Calculated properties

compound	symmetry	method	result
Zn4STe3	Cm	DFT-PBEsol	hole conductivity effective mass (directional harmonic mean) 0.199 m0; GH 25.94 GPa; Young's modulus E in the Hill approximation 67.25 GPa; νH 0.296; polycrystalline longitudinal elastic wave velocity vl 4.038 km/s
lithium bismuth telluride LiBiTe2	R-3m	TASK	hole conductivity effective mass (directional harmonic mean) 1.079 m0
Ag3As11	Cm	DFT-r2SCAN	hole conductivity effective mass (directional harmonic mean) 0.419 m0
cesium beryllium phosphide CsBeP	P4/nmm	DFT-r2SCAN	hole conductivity effective mass (directional harmonic mean) 0.318 m0
BiNbO4	Cmc21	EV93	hole conductivity effective mass (directional harmonic mean) 1.653 m0
scandium thallium indium chloride ScTl2InCl6	R3	DFT (LDA)	hole conductivity effective mass (directional harmonic mean) 0.892 m0
barium strontium calcium sulfide BaSr2CaS4	P2/m	DFT-PBEsol	hole conductivity effective mass (directional harmonic mean) 0.574 m0; GH 32.58 GPa; Young's modulus E in the Hill approximation 81.05 GPa; νH 0.244; polycrystalline longitudinal elastic wave velocity vl 5.093 km/s
ordered Ba0.75Sr0.25Cl2	Pm-3m	DFT-PBEsol	hole conductivity effective mass (directional harmonic mean) 1.110 m0; GH 13.42 GPa; Young's modulus E in the Hill approximation 35.65 GPa; maximum zone-centre vibrational frequency of the computational cell 196.7 cm⁻¹; energy of mixing ΔE_mix (reference states: SrCl2 and BaCl2, both in space group Fm-3m) 4.812 meV per atom; νH 0.329